DFT results

Task: estimate the r²SCAN-L result for a neutral B interstitial in MoN [Pm-3m] (24-atom cell).
Answer: DOS near E$_{F}$ (about ±0.4 eV) 0.454 states/eV per atom